When AgF4Mg(001) (P2_1/c, no. 14) (8.1 Å film) is calculated with LDA, the density of states within about 0.2 eV of the Fermi energy is 0.717 states/eV per atom.

When MgSb2Zr(10-10) (P-3m1, no. 164) (14.1 Å film) is calculated with MS-B86bl, the density of states within about 0.2 eV of the Fermi energy is 0.327 states/eV per atom.

When a (100)-oriented slab of AuBi2In8 (about 8 Å thick (on the ordered crystal's own axes)) is calculated with PBEsol (remark: doubtful), the density of states within about 0.2 eV of the Fermi energy is 0.613 states/eV per atom.

We ran r2SCAN on AgSc6Zr2 (P-62m, no. 189) and found that its density of states within about 0.2 eV of the Fermi energy is 1.151 states/eV per atom.

We ran PBEsol on CaCu2Mg5(010) (Immm, no. 71) (12.3 Å film) (remark: doubtful) and found that its density of states within about 0.2 eV of the Fermi energy is 0.594 states/eV per atom.

When MnRuNiGa (F-43m) is calculated with HSE06, the density of states within about 0.2 eV of the Fermi energy is 0.321 states/eV per atom, the spin polarisation in the vicinity of the Fermi level is 40.06 % and the maximum site-projected spin moment is 3.924 Bohr magnetons.

When a (110)-oriented slab of AlMoTi2 (about 14 Å thick) is calculated with mBEEF, the density of states within about 0.2 eV of the Fermi energy is 0.903 states/eV per atom.

We ran PBEsol on a (001)-oriented slab of AgBaMg (about 9 Å thick (on the ordered crystal's own axes)) and found that its density of states within about 0.2 eV of the Fermi energy is 0.787 states/eV per atom.

When BiC2InNb4(11-20) (P-6m2, no. 187) (8.1 Å film) is calculated with r2SCAN, the density of states within about 0.2 eV of the Fermi energy is 0.579 states/eV per atom.

When the (11-20) surface of Ni2In3 (P-3m1) (6.5 Å film) is calculated with HISS, the density of states within about 0.2 eV of the Fermi energy is 0.344 states/eV per atom.

When Al2Cu2Pt(11-20) (P3m1, no. 156) (6.1 Å film) is calculated with HSE06, the density of states within about 0.2 eV of the Fermi energy is 0.345 states/eV per atom.

We ran PBEsol on InRuZr6(10-10) (R-3, no. 148) (4.7 Å film) and found that its density of states within about 0.2 eV of the Fermi energy is 1.278 states/eV per atom.

We ran PBEsol on AgBa5Zn4(110) (P4/mmm, no. 123) (5.7 Å film) and found that its density of states within about 0.2 eV of the Fermi energy is 1.143 states/eV per atom.

We ran HSE06 on Cu3Ni3Ti2(10-10) (R32, no. 155) (3.9 Å film) and found that its density of states within about 0.2 eV of the Fermi energy is 0.392 states/eV per atom.

When a (111)-oriented slab of Mn3Sb (about 9 Å thick, with Rh for the outermost Mn) is calculated with LDA, the density of states within about 0.2 eV of the Fermi energy is 0.997 states/eV per atom, the spin polarisation in the vicinity of the Fermi level is 6.55 % and the maximum site-projected spin moment is 2.062 Bohr magnetons.

We ran PBEsol on the (11-20) surface of LaAu4AgGa2 (R-3m) (11.1 Å film) (remark: doubtful) and found that its density of states within about 0.2 eV of the Fermi energy is 0.435 states/eV per atom.

We ran PBEsol on TiZn3(0001) (P6_3/mmc, no. 194) (6.4 Å film) and found that its density of states within about 0.2 eV of the Fermi energy is 0.951 states/eV per atom.

When MgScZr (P4/nmm, no. 129) is calculated with PBEsol, the density of states within about 0.2 eV of the Fermi energy is 0.851 states/eV per atom, the VRH shear modulus G is 32.24 GPa, the E_VRH is 81.90 GPa, the elastic stiffness constant C11 is 115.8 GPa, the elastic stiffness constant C12 is 20.05 GPa and the elastic stiffness constant C13 is 44.92 GPa.

We ran r2SCAN on Mo2Ta3(110) (I4/mmm, no. 139) (9.1 Å film) and found that its density of states within about 0.2 eV of the Fermi energy is 0.796 states/eV per atom.

When a (110)-oriented slab of RhW (about 8 Å thick ({100} on the underlying cubic axes)) is calculated with r2SCAN, the density of states within about 0.2 eV of the Fermi energy is 0.937 states/eV per atom.

When Mn3Ni (I4/mmm, no. 139) is calculated with LDA (remark: doubtful), the density of states within about 0.2 eV of the Fermi energy is 1.163 states/eV per atom, the Fermi-surface average of v_F is 2.918 10⁵ m/s, the spin polarisation in the vicinity of the Fermi level is 26.92 % and the maximum site-projected spin moment is 0.819 Bohr magnetons.

We ran r2SCAN+D3(BJ) on La4Pt4Sr (I4/m, no. 87) and found that its density of states within about 0.2 eV of the Fermi energy is 0.615 states/eV per atom.

We ran HSE06 on Mo6Nb3W(010) (P2_1/m, no. 11) (8.9 Å film) and found that its density of states within about 0.2 eV of the Fermi energy is 0.584 states/eV per atom.

When PtSbSr(11-20) (P-6m2, no. 187) (11.3 Å film) is calculated with LDA, the density of states within about 0.2 eV of the Fermi energy is 0.490 states/eV per atom.